Simulation summary

cubic GaLi3N2 in #206, -2% (110) biaxial strain by PET-OMat-S (machine-learned potential) → E_strained − E_unstrained 5.866 meV/atom, mean in-plane normal stress in the tension-positive convention -5.161 GPa
wurtzite BeO in P63mc, -1.2% uniaxial strain along [1-100] by Tersoff (force field) → E_strained − E_unstrained 1.473 meV/atom, axial stress under uniaxial loading (tensile positive) -5.322 GPa
RbLiSe in P4/nmm, -1.2% uniaxial strain along [100] by rev-vdW-DF2 → E_strained − E_unstrained 0.440 meV/atom, axial stress under uniaxial loading (tensile positive) -0.467 GPa
sellaite (MgF2), -3% (001) biaxial strain by optB88-vdW → E_strained − E_unstrained 12.89 meV/atom, mean in-plane normal stress in the tension-positive convention -6.213 GPa
tetragonal CdPb4Te5 in #139, +2% (001) biaxial strain by PET-OMAD-S (machine-learned potential) → E_strained − E_unstrained 8.287 meV/atom, mean in-plane normal stress in the tension-positive convention 1.954 GPa
orthorhombic AgLuBaS3 in #63, -1% (001) biaxial strain by MACE-MPA-0+D3(BJ) (machine-learned potential) → E_strained − E_unstrained 1.890 meV/atom, mean in-plane normal stress in the tension-positive convention -1.364 GPa
monoclinic Al5Ni3 in #12, -3% (001) biaxial strain by EAM (force field) → E_strained − E_unstrained 17.47 meV/atom, mean in-plane normal stress in the tension-positive convention -7.053 GPa
orthorhombic MoO3 in #63, ε_[010] = -0.5%, uniaxial by rev-vdW-DF2 → E_strained − E_unstrained 0.112 meV/atom, axial stress under uniaxial loading (tensile positive) -0.134 GPa
trigonal Bi2CaO6 in #162, -0.5% (10-10) biaxial strain by PBEsol → E_strained − E_unstrained 0.420 meV/atom, mean in-plane normal stress in the tension-positive convention -0.653 GPa
rhombohedral Mo3Ti in #166, +1.5% (11-20) biaxial strain by EAM (force field) → E_strained − E_unstrained 7.985 meV/atom, mean in-plane normal stress in the tension-positive convention 5.168 GPa
monoclinic Ir2PtCoGe2Si6 in #6, ε_biax = -3% in the (001) plane, all other strains zero by MACE-MPA-0 (machine-learned potential) → E_strained − E_unstrained 33.11 meV/atom, mean in-plane normal stress in the tension-positive convention -12.05 GPa
cubic Ne in #229, +1% (001) biaxial strain by r²SCAN+D3(BJ) → E_strained − E_unstrained -0.030 meV/atom, mean in-plane normal stress in the tension-positive convention -0.017 GPa
orthorhombic AlCo5IrMo in #38, -1% (100) biaxial strain by PBEsol → E_strained − E_unstrained 4.130 meV/atom, mean in-plane normal stress in the tension-positive convention -5.543 GPa
orthorhombic Al3InP4 in #38, +2% (100) biaxial strain by WC → E_strained − E_unstrained 8.581 meV/atom, mean in-plane normal stress in the tension-positive convention 3.076 GPa
orthorhombic Au2RbPSe4 in #23, ε_biax = +2.25% in the (001) plane, all other strains zero by PET-MAD-S 1.6 (machine-learned potential) → E_strained − E_unstrained 5.147 meV/atom, mean in-plane normal stress in the tension-positive convention 1.193 GPa
orthorhombic RhCaSe3 in #63, -1% (001) biaxial strain by MACE-MPA-0 (machine-learned potential) → E_strained − E_unstrained 1.297 meV/atom, mean in-plane normal stress in the tension-positive convention -0.958 GPa
Pb4SnSe2Te3 in Imm2, +1.5% biaxial strain in the (010) plane by PET-OMat-S (machine-learned potential) → E_strained − E_unstrained 3.179 meV/atom, mean in-plane normal stress in the tension-positive convention 0.987 GPa
orthorhombic VTiHf2O8 in #25, ε_[010] = -0.8%, uniaxial by PET-OMat-S (machine-learned potential) → E_strained − E_unstrained 0.638 meV/atom, axial stress under uniaxial loading (tensile positive) -1.951 GPa
hexagonal GaInS3 in #169, ε_[0001] = -4.5%, uniaxial by PET-OMat-S (machine-learned potential) → E_strained − E_unstrained 7.065 meV/atom, axial stress under uniaxial loading (tensile positive) -2.057 GPa
monoclinic SrBaGeS4 in #11, -2.4% [100] uniaxial strain, lateral dimensions fixed by MACE-MPA-0 (machine-learned potential) → E_strained − E_unstrained 3.027 meV/atom, axial stress under uniaxial loading (tensile positive) -1.485 GPa
hexagonal Al3AuIn3Ge2 in #189, ε_biax = +2.4% in the (10-10) plane, all other strains zero by MACE-MPA-0 (machine-learned potential) → E_strained − E_unstrained 8.247 meV/atom, mean in-plane normal stress in the tension-positive convention 2.467 GPa
monoclinic Al4GaSc3N8 in #8, -1% (010) biaxial strain by PBEsol → E_strained − E_unstrained 2.160 meV/atom, mean in-plane normal stress in the tension-positive convention -2.717 GPa
Ti3Se4 in C2/m, +1.5% uniaxial strain along [001], other dimensions held by PET-OMat-S (machine-learned potential) → E_strained − E_unstrained 1.405 meV/atom, axial stress under uniaxial loading (tensile positive) 1.479 GPa
monoclinic ScNaAs2O7 in #5, +2% (001) biaxial strain by PBEsol → E_strained − E_unstrained 3.758 meV/atom, mean in-plane normal stress in the tension-positive convention 2.412 GPa
monoclinic SnZr2SSe5 in #8, -0.8% (001) biaxial strain by BEEF-vdW → E_strained − E_unstrained 1.168 meV/atom, mean in-plane normal stress in the tension-positive convention -0.797 GPa
monoclinic RuV10 in #12, +2% (001) biaxial strain by PET-OMat-S (machine-learned potential) → E_strained − E_unstrained 4.194 meV/atom, mean in-plane normal stress in the tension-positive convention 2.695 GPa
rhombohedral ULi6O6 in #166, +2% (0001) biaxial strain by r²SCAN → E_strained − E_unstrained 5.261 meV/atom, mean in-plane normal stress in the tension-positive convention 3.595 GPa
COS in R3m, +2% biaxial strain in the (10-10) plane by rVV10 → E_strained − E_unstrained 1.058 meV/atom, mean in-plane normal stress in the tension-positive convention 0.388 GPa
triclinic C14H12Cl6Si2 in #2, ε_biax = +1.5% in the (001) plane, all other strains zero by r²SCAN+D3(BJ) → E_strained − E_unstrained 0.393 meV/atom, mean in-plane normal stress in the tension-positive convention 0.328 GPa
orthorhombic Au3Pd4V in #69, -3% (001) biaxial strain by PET-OMat-S (machine-learned potential) → E_strained − E_unstrained 15.06 meV/atom, mean in-plane normal stress in the tension-positive convention -5.566 GPa
monoclinic AgLaSrSe3 in #12, +0.75% (010) biaxial strain by PBEsol → E_strained − E_unstrained 0.727 meV/atom, mean in-plane normal stress in the tension-positive convention 0.590 GPa
B20 MnGe, ε_[001] = +3%, uniaxial by MACE-MPA-0 (machine-learned potential) → E_strained − E_unstrained 7.059 meV/atom, axial stress under uniaxial loading (tensile positive) 5.445 GPa